DFT results

Task: estimate the LAK result for PdPt<sub>3</sub>Sn<sub>8</sub> (Pm-3m, no. 221) (remark: doubtful: it includes the strain energy of another functional's geometry).
Answer: formation energy per atom -0.3 eV/atom